Relaxed structures from a DFT study of a free-standing 0.76 nm thick (10-10) film of Ni2Al3 (P-3m1); 7 atomic layers, both faces Al-terminated

They can include metastable forms, forms that only their symmetry keeps from distorting, and reference structures, such as a clean host or a free molecule. Many lattices were held, and may come from another functional.

A film (7 Al and 4 Ni atoms), relaxed in PBEsol:
11
Lattice="4.0005 0 0 0 4.8657 0 0 0 21.9" pbc="T T F"
Al 0 0.394 7.527
Ni 2 0.691 8.62
Al 2 3.115 8.645
Ni 0 4.141 9.723
Al 0 1.704 9.872
Al 2 0 10.95
Al 0 3.162 12.028
Ni 0 0.725 12.177
Al 2 1.751 13.255
Ni 2 4.175 13.28
Al 0 4.471 14.373

A film (7 Al and 4 Ni atoms), relaxed in r2SCAN:
11
Lattice="4.0005 0 0 0 4.8657 0 0 0 21.9" pbc="T T F"
Al 0 0.384 7.54
Ni 2 0.695 8.612
Al 2 3.121 8.653
Ni 0 4.141 9.731
Al 0 1.703 9.868
Al 2 0 10.95
Al 0 3.163 12.032
Ni 0 0.725 12.169
Al 2 1.744 13.247
Ni 2 4.171 13.288
Al 0 4.481 14.36
